{"compound": "(301) lutetium cobalt oxide perovskite surface", "system": "nonmagnetic calculation", "method": "r2SCAN meta-GGA", "remark": "may be polar", "surface energy σ [J/m2]": 2.00}
{"compound": "β-cadmium diphosphide", "space_group": "P4₃2₁2", "method": "r2SCAN+rVV10", "K_0 [GPa]": 65}
{"compound": "(103) TaCo₂B₂ surface", "space_group": "I4/mmm", "system": "nonmagnetic calculation", "method": "r2SCAN meta-GGA", "work function [eV]": 4.69}
{"compound": "YCu2Si2", "space_group": "I4/mmm", "system": "(102) surface", "method": "GGA-PBEsol", "surface energy σ [J/m2]": 1.70}